DFT results

We ran HSE on tetragonal Pt₄PdFe₄ in I4/mmm, no. 139 (remark: doubtful: it includes the strain energy of another functional's geometry) and found that its mixing energy relative to Fe₄Pd₅ and Fe₄Pt₅ in the I4/mmm structure is 0.264 meV per atom.